Computed values

MnI2 (C2/m) by r2SCAN+D3(BJ) -> mean distance from the I site to its 3 nearest neighbours 2.899 Å